- InGaPSb in P3m1, #156, on the lattice of InGaAsSb: GGA-PBE density of states within about 0.2 eV of the Fermi energy 0.156 states/eV per atom, average Fermi velocity 3.222 10⁵ m/s
- Co$_{3}$NiGeSi$_{3}$ in R3, #146, -2% biaxial strain in the (0001) plane: revTPSS density of states within about 0.2 eV of the Fermi energy 0.400 states/eV per atom
- C54-TiSi$_{2}$, +2.25% uniaxial strain along [010]: TPSS density of states within about 0.2 eV of the Fermi energy 0.365 states/eV per atom
- CdHgPbSe$_{3}$ in P$\bar{6}$, #174: GGA-PBE density of states within about 0.2 eV of the Fermi energy 0.638 states/eV per atom